HfZr2S6 [P-3m1] by DFT (r2SCAN) → unit-cell parameter a 4.703 Å, length of lattice vector c 9.145 Å, ρ 5.246 g/cc, nearest-neighbor distance averaged over all atoms 2.555 Å, minimum distance between any two atoms 2.525 Å
monoclinic gallium(III) sulfide, substitutional Te on the Ga site (site 1 of 2), 1 out of 24 by DFT (r2SCAN) → total spin magnetic moment of the cell 1 Bohr magnetons, maximum site-projected spin moment 0.248 Bohr magnetons
V4CrFe3 [P4/mmm], neutral Fe-on-Cr antisite, 32-atom cell by DFT (r2SCAN) (remark: doubtful) → average DOS within approximately ±0.4 eV of the Fermi level 0.829 states/eV per atom, spin polarization ratio near the Fermi energy 29.39 %, total spin magnetic moment of the cell 9.54 Bohr magnetons, maximum site-projected spin moment 1.917 Bohr magnetons
CdI2-type nickel dioxide, substitutional P on the Ni site, 1 out of 9 by HSE06+D3(BJ) (remark: doubtful: it includes the strain energy of another functional's geometry) → ΔE_sub -4.56 eV
CsAsH2 (010) [Cm], d_slab = 5.9 Å by WC (remark: doubtful: it includes the strain energy of another functional's geometry) → surface formation energy 0.14 J m-2
MgY2Sc (110) [P4mm], d_slab = 14.9 Å by HISS → calculated energy gap 0.00 eV
ScRuIn (110) [I4mm], d_slab = 11.8 Å by PET-OMat-S (machine-learned potential) → surface formation energy 1.24 J m-2
SrCuMnTe3 [P21/m], neutral vacant Te site (next to 3 Cu and 1 Mn), 24 atoms/cell by HISS → total spin magnetic moment of the cell 18 Bohr magnetons, maximum site-projected spin moment 4.517 Bohr magnetons
YGa2Sb [P4/mmm], substitutional Al on the Sb site, 1 out of 8 by PET-OMAD-S (machine-learned potential) → ΔE_sub 0.12 eV
Ba2Se3 (010) [Cmc21], d_slab = 13.2 Å by HSE12 → IP 4.80 eV
Ni4PdAg3 [Fmmm] by DFT (PBEsol) → heat of formation 0.21 eV/atom
ScVCr2O6 [R3], neutral Cr on the Sc site, vs. pure elements, 40 atoms/cell by hybrid DFT (HSE06) → ΔE_f 3.39 eV
Zr2TiNi (110) [P4mm], d_slab = 6.5 Å by DFT (PBEsol) → work function 3.81 eV
V4Fe5Ga [P4/mmm] by PET-OMat-S (machine-learned potential) → arithmetic mean of the Voigt and Reuss shear moduli 66.11 GPa, VRH-averaged elastic modulus E 177.0 GPa, elastic modulus C11 239.4 GPa, elastic modulus C12 158.3 GPa, elastic modulus C13 149.2 GPa, elastic modulus C33 249.4 GPa
Ca2RhN2 [I4/mmm] by DFT (PBEsol) → average DOS within approximately ±0.4 eV of the Fermi level 0.674 states/eV per atom
Sc4Pt2PdCu [R-3m], neutral Pd on the Pt site, vs. pure elements, 32 atoms/cell by PET-OMat-S (machine-learned potential) → ΔE_f 0.79 eV